DFT results

DFT (r2SCAN) predicts that Hf2SO (P-6m2) has an E<sub>f</sub> of -2.0 eV per atom.
DFT-PBE gives MgFeS<sub>2</sub>O<sub>8</sub> (Amm2) (superlattice with 2/2 periodicity) a magnetic moment of 0.3 μ_B/atom.
DFT-PBE predicts that WMoN2 (P63/mmc) has a DOS near E<sub>F</sub> (about ±0.4 eV) of 0.363 states/eV per atom.
DFT-PBEsol predicts that a sheet of GeC (two layers, turned 180°, C over Ge) has a CBM depth below vacuum of 2.7 eV.